formula & space group & case & theory & net magnetization [μB per atom] \\
\hline
Ni5Co2Sn & I4/mmm & - & WC & 0.65 \\
Ba2MnO3 & P-3m1 & under an applied pressure of 16 GPa & PBEsol+SOC & 0.83 \\